transition-state theory on rev-vdW-DF2//r²SCAN+rVV10 gives the reaction Ru(dmbd)(CO)3 → Ru(dmbd)(CO)2* + CO* (Ru(dmbd)(CO)3 = tricarbonyl(2,3-dimethylbutadiene)ruthenium) at a full inhibitor layer of butanal (bound by butanal → C4H7O* + ½ H2; 3.8 per nm²) on bare Ru(0001) surface (1.57 nm² surface unit cell, gas-phase pressure of 10 Pa) (remark: not checked against measurements; an unconfirmed saddle; the inhibitors move aside, over an unknown barrier; the top may be a constrained point on the way into the layer; with estimated vibrations) a Arrhenius activation energy of the reaction from the adsorbed state (250 °C) of 1.34 eV, a log10 of the rate constant of the reaction from the adsorbed state in s⁻¹ (250 °C) of -1.2, a log10 of the reverse rate constant in s⁻¹ (250 °C) of -1.6 and a log10 of the forward rate per site in s⁻¹, ignoring the reverse reaction (250 °C) of -11.7. r²SCAN+rVV10 predicts that the reaction N-Hf(NEtMe)3* + NH3 → N-Hf(NH2)(NEtMe)2* + HNEtMe (co-reactant's ligand exchange; following N-H* + Hf(NEtMe)4 → N-Hf(NEtMe)3* + HNEtMe; the grafted Hf is bonded to one NH and one NH2 of the surface) on β-Si3N4(0001) with 6.0 NH2 and 6.0 NH per nm² (1.50 nm² cell) (remark: not checked against measurements) has an adsorption energy before reaction (negative if bound) of -0.70 eV, a reaction energy (from the separated reactants to the separated products) of 0.11 eV, a reaction energy (from the separated reactants to the separated products, at the best site found) of -0.13 eV, a reaction energy (from the separated reactants to the adsorbed products, before desorption) of -0.03 eV and a desorption energy of the gaseous product of 0.14 eV. harmonic transition-state theory on RPBE//rev-vdW-DF2 predicts that the reaction Mo(C2H5)F5* → MoF5* + C2H5* on Mo(110) (remark: only an estimate, as no saddle converged; a reactant or product has no intact minimum) has a log10 of the backward rate constant in s⁻¹ (300 °C, per site at unit coverages) of -0.9. LAK on r²SCAN geometries predicts that a Ga atom (with a share of the trapped electrons; neighbours O at 1.87, 1.87 and 1.93 Å; nearest metal Zn at 2.32 Å; 3.42 Å from the defect) at an O vacancy holding one H (charge -1; as H on metal; the missing O was bonded to 1 In and 2 Zn; nearest metals Zn at 1.9 Å, In at 2.4 Å, Zn at 2.8 Å, Ga at 3.2 Å and Ga at 3.4 Å) in reduced-density amorphous InGaZnO4 (ρ = 5.24 g cm⁻³) (remark: such values missed their lab check; a learned potential made the glass; metals trap two of the electrons, and in HSE06 such forms are almost never as stable as charge +1) has a quadrupole coupling C_Q of ⁷¹Ga of -23.2 MHz and a field-gradient asymmetry η of 0.79. r²SCAN ΔSCF on r²SCAN+rVV10 geometries predicts that a surface C atom (bonded to 3 H, and to C of the adsorbate; 0.1 Å above the adsorbate-free surface's top heavy atom) beside reacted CO2 (turned into C2H3O2 (with CH3 from the slab, on Si)) on amorphous SiO2 bearing 4.1 silicon-bound CH3 groups per square nanometer (surface coverage 0.69 nm⁻²) (remark: its lab check passed, but had no case like this; one small patch, and a learned potential made the glass; other products may be lower) has a core-level C 1s binding energy (from the vacuum level of the adsorbate-free surface, calibrated to one measured line) of 290.10 eV. r²SCAN+rVV10 predicts that the reaction Ru(EtCp)* + H2 → RuH* + EtCpH on amorphous Al2O3 (7.2 OH per nm²) with Ru(EtCp)2 chemisorbed at a surface O-H site as O-Ru(EtCp)* after loss of one ethylcyclopentadiene molecule (1.11 nm² surface unit cell) (remark: a structure isn't fully relaxed; one patch of a glass that a learned potential made; the reference surface relaxed to a lower form; the slab has a lower form) has a Bader charge of the reacting Ru atom at the transition state of 0.81 e. hybrid DFT (HSE06) predicts that As migration by the vacancy mechanism in zinc-blende InP (F-43m) (path: the lowest for long-range travel, on P's site, paired with a vacancy of P, charge +1) (remark: a rival form or path lies close; the same calculation in r2SCAN missed its lab check) has a lowest principal value of the saddle's elastic dipole less the ground state's orientation average (positive if it expands the crystal) of -2.5 eV, a middle principal value of the saddle's elastic dipole less the ground state's orientation average (positive if it expands the crystal) of 1.3 eV and a highest principal value of the saddle's elastic dipole less the ground state's orientation average (positive if it expands the crystal) of 13.6 eV. r²SCAN + T-matrix and Boltzmann transport predicts that Sn on Ga's site in beta-Ga2O3 (C2/m) (octahedral Ga site, charge +1, no free-carrier scattering, 1e20 defects/cm³) (remark: this method missed its lab check on dopants that give free carriers) has a mean phonon-defect scattering rate from the mass change alone (1.5 THz) of 0.25 ns⁻¹, a mean phonon-defect scattering rate from the mass change alone (2 THz) of 1.1 ns⁻¹, a mean phonon-defect scattering rate from the mass change alone (3 THz) of 9.9 ns⁻¹, a mean phonon-defect scattering rate from the mass change alone (4 THz) of 26 ns⁻¹ and a mean phonon-defect scattering rate from the mass change alone (6 THz) of 15 ns⁻¹. DFT (PBEsol) predicts that O impurity at an interstitial site in the Σ75 asymmetric GB of fcc Cu, θ = 52.2°, (3 -4 0)/(2 -11 10) (site ranked 69 of 96 by stability with a machine-learned interatomic potential (1 = most stable), 1.04 solute atoms/nm²) (remark: not checked against measurements; it moved off that site as it relaxed) has a segregation energy from its most stable site in bulk Cu (negative if bound) of -0.56 eV. DFT (r2SCAN) gives a pair made of interstitial O and a substitutional N impurity in diamond cubic silicon (Fd-3m) (charge -1, C1 symmetry, atom: the defect's O, with 2 Si as neighbours) a single-atom (Einstein) wavenumber (stiffest axis, with all other atoms held) of 970 cm-1, a single-atom (Einstein) wavenumber (middle axis, with all other atoms held) of 304 cm-1 and a single-atom (Einstein) wavenumber (softest axis, with all other atoms held) of 190 cm-1. RPBE//r²SCAN+rVV10 predicts that the reaction O-H* + O-Hf(C5H5)(NMe2)2* → (O)2Hf(C5H5)(NMe2)* + HNMe2 (later ligand exchange; following O-H* + HfCp(NMe2)3 → O-Hf(C5H5)(NMe2)2* + HNMe2; the grafted Hf is bonded to one O and one OH of the surface) on amorphous HfO2 surface with an OH density of 6.7 nm⁻² (surface cell area 1.19 nm²) (remark: not checked against measurements; includes a rearrangement after desorption; one patch of a glass that a learned potential made) has a desorption energy of the gaseous product of -0.79 eV. hybrid DFT (HSE06) predicts that Cd on Ge's site in zinc-blende GeSi (F-43m) (remark: a charge may not be stable) has an emission width at 300 K (electron capture at charge 0) of 0.21 eV. scalar-relativistic Hartree-Fock gives an isolated pair of neutral Xe and Re atoms (lowest electronic state found, relative to the separate atoms) (remark: not checked against measurements; lacks spin-orbit coupling, which matters here) an interaction energy (2 Å apart) of 8.937 eV, an interaction energy (2.2 Å apart) of 4.985 eV, an interaction energy (2.4 Å apart) of 3.020 eV, an interaction energy (2.6 Å apart) of 1.949 eV, an interaction energy (2.8 Å apart) of 1.297 eV and an interaction energy (3 Å apart) of 0.870 eV. r²SCAN-D4//ωB97X-D3(BJ) predicts that the gas-phase dissociative electron attachment e⁻ + CuCp(OH2) → Cu(OH2)⁻ (as loosely held pieces) + Cp (remark: not checked against measurements) has a thermochemical threshold energy at 0 K of 1.55 eV. hybrid DFT (HSE06) predicts that an O vacancy whose neighbors include 2 N in place of 2 O, near the interface of a-Al2O3 on a-InGa3Zn2O8 (0.7 Å into the a-Al2O3 from interface 1) (remark: one site in one model; a lower structure may be missing; not checked against measurements) has a passivation reaction energy (negative if exothermic) exchanging atoms with N2 molecules and O2 molecules (Fermi level at mid-gap of amorphous InGa3Zn2O8) of 8.58 eV. ωB97M-V/SMD//B3LYP-D4 gives the third TS of the aqueous YCl2(H2O)-OY(OH)2(H2O) + HF reaction (Y-O bond-breaking pathway, cluster model of Y2O3) (3 further explicit waters, etchant at 1 mol/L, a path on which the metal first binds the new group; at this point: Y-O breaks) a Y-O Wiberg bond order (bond to the leaving group) of 0.06, an intrinsic atomic orbital charge on the central Y of 1.29 e and an intrinsic atomic orbital charge on the leaving O of -0.69 e. DFT (r2SCAN) predicts that an O atom (bonded to 1 In and 2 Ga; 3.46 Å from the defect) at an O vacancy (charge 0; the missing O was bonded to 3 In and 1 Ga; nearest metals In at 1.8 Å, Ga at 1.9 Å, In at 2.6 Å, In at 3.4 Å and In at 3.6 Å) in a-In–Ga–Zn–O with cation ratio In:Ga:Zn = 2:1:1 (remark: such values missed their lab check; a learned potential made the glass) has a quadrupole coupling C_Q of ¹⁷O of 5.76 MHz and a field-gradient asymmetry η of 0.31. PBE0-D3(BJ)//ωB97X-D3(BJ) predicts that loss of neutral Mo(O2CH) on electron ionization of gaseous Mo(O2CH)2 to leave a rearranged O2CH⁺ cation and 2 free electrons (remark: not checked against measurements) has a thermochemical threshold energy at 0 K of 12.91 eV. CCSD(T)//ωB97X-D3(BJ) predicts that gas-phase RuF2⁺ production via e⁻ + RuF2(CO) → RuF2⁺ + CO + 2e⁻ (remark: not checked against measurements) has a thermochemical threshold energy at 0 K of 11.42 eV. HSE06 on r²SCAN+rVV10 geometries predicts that a freestanding (010)-oriented Hf0.5Zr0.5O2 thin film 8 cation layers thick, cut from the ferroelectric orthorhombic Pca2_1 phase (both faces modified, each with 2 × (2 F replacing one O) per 27 Å² cell, Hf and Zr occupying alternate planes, polar along c) (remark: not checked against measurements) has a surface energy (mean of both faces, relative to the crystal and free HF and H2O at 0 K) of -1.06 J/m2, an energy relative to the bulk monoclinic (P21/c) phase and free HF and H2O at 0 K of -153.9 meV per cation, an energy of the crystal that it was cut from relative to the bulk monoclinic (P21/c) phase of 66.5 meV per cation, an energy change from the bare film (per O replaced by 2 F, taking up HF and giving off H2O, negative if favorable) of -2.397 eV, a magnitude of the difference between its faces' vacuum levels of 0.00 eV and a change in ionisation energy from the bare film (from the bulk band edge, mean of both faces) of 0.15 eV. r²SCAN+rVV10//rev-vdW-DF2 predicts that the reaction Ni(cyclo[C(CHCH3)CHCHCHCH])(EtCp)* → Ni(EtCp)* + cyclo[C(CHCH3)CHCHCHCH]* on Ni/Si-terminated NiSi(111) (remark: this method puts whole depositions too far uphill) has a reaction energy (each species adsorbed separately) of -1.11 eV. DFT (PBEsol) predicts that LiCaSn (P-6m2) (cell and coordinates from the r²SCAN meta-GGA) has a ballistic conductance per area (across the (0001) plane) of 0.177 ×10¹⁵ S/m², a ballistic conductance per area (across the (10-10) plane) of 0.220 ×10¹⁵ S/m², a ballistic conductance per area (across the (11-20) plane) of 0.225 ×10¹⁵ S/m² and a ballistic conductance per area (across the (10-11) plane) of 0.222 ×10¹⁵ S/m². HISS gives oxygen vacancy near the a-Al2O3/a-InGaZn4O7 interface (z = 0.4 Å into a-Al2O3 (z = 0 at interface 2), bonding neighbors: 2 Al, 1 In) (remark: one site in one model; one charge is only metastable; a nearby site is lower; a lower state of another sort isn't counted; includes a wider rearrangement of the stack; not converged with the cell's size; an unsure charge correction; a lower structure may be missing; the same calculation in HSE06 missed its lab check) a transition level above valence band of amorphous InGaZn4O7 (+2/+1) of 4.69 eV and a transition level above valence band of amorphous InGaZn4O7 (+2/0) of 3.72 eV. a mean-field microkinetic model on optB88-vdW//rev-vdW-DF2 (worse than guessing on published processes) gives Ir deposition on an Ir(111) substrate by thermal ALD with sequential exposures to IrCl3 and then HCOOH (doses: 10 Pa for 2 s then 100 Pa for 10 s, with 5 s purges) (remark: this model missed its lab check; no growth of Ir; that may be false, as this functional puts deposition too far uphill) a net Ir growth per cycle (100 °C) of 0.029 atoms/nm².